phonons at Γ and the response to a field (r²SCAN) run on KPb (#142) finished: relative permittivity ε_r (static, AMSET input) = 16.7, effective polar-optical-phonon (POP) energy = 11 meV